[r2SCAN+rVV10] As2In5P2Sb (C2), (101) surface plane: specific surface energy = 0.71 J/m²
[r²SCAN] TiMo2Au (P42/mmc), (001) surface: specific surface energy = 2.32 J/m²
[r²SCAN] NaCd3O4 (Cmmm), (010) surface: specific surface energy = 0.60 J/m²
[r2SCAN+rVV10] BaHfSe3 (Pnma), (101) surface plane: specific surface energy = 0.67 J/m²
[r2SCAN+rVV10] Ba2O (Ibam), (010) surface plane: specific surface energy = 0.22 J/m²
[r²SCAN] AgCuSn5Te7 (P1), (100) surface plane: specific surface energy = 0.25 J/m²
[r²SCAN] P2SiSr (I-42d), (101) surface plane: specific surface energy = 0.86 J/m²
[r²SCAN] Hf4N5 (I4/m), (310) surface plane: specific surface energy = 1.39 J/m²
[r²SCAN] BeCN2 (Pna21), (010) surface: specific surface energy = 1.37 J/m²
[r²SCAN] Re5B2P (I4/mcm), (213) surface: specific surface energy = 2.34 J/m²
[r²SCAN] K2O3Sn2 (P42/nnm), (100) surface plane: specific surface energy = 0.51 J/m²
[r²SCAN] TaReO6 (Cmme), (001) surface: specific surface energy = 0.00 J/m²
[r2SCAN+rVV10] As2CdCl2Zn3 (Pmc21), (100) surface plane: specific surface energy = 0.56 J/m²
[r2SCAN+D4] BiH2LiO4 (P21/c), (11-1) surface plane: specific surface energy = 0.85 J/m²
[r²SCAN] Ba6Cu4InLu3O10Se4 (Cm), (511) surface plane (remark: may be polar): specific surface energy = 0.75 J/m²
[r²SCAN] O8PVY2 (I-4m2), (310) surface plane: specific surface energy = 0.85 J/m²